Simulation summary

Formula; Symmetry; Case; Theory; Remark; Electronic DOS in a window of about ±0.2 eV centered on the Fermi energy [states/eV per atom]
AuCuIn8; C222, no. 21; -1.5% biaxial strain in the (001) plane; DFT (PBE); doubtful; 0.364